Computed values

ωB97M-V without VV10//ωB97X-D3(BJ) gives gaseous Hf(NMe2) (name: (dimethylamido)hafnium) an electric dipole moment of 1.05 D.